Simulation summary

Formula & Theory & Remark & Energy barrier for W interstitial or interstitialcy migration along [1-50] [eV] \\
\hline
intergranular diffusion of W along the Σ13 (510)[001] symmetric tilt grain boundary of bcc Mo & PBEsol & the same calculation in r2SCAN missed its lab check; may depend on the cell's width & 3.92 \\